Calculated properties

- B<sub>5</sub>As<sub>3</sub>S<sub>3</sub> in Cc, monoclinic: HSE06 calculated least direct gap 2.22 eV, calculated band gap with spin-orbit coupling 2.10 eV
- HgSb<sub>2</sub>O<sub>6</sub> in P-31m, trigonal: r2SCAN+rVV10 volume 13 Å³ per atom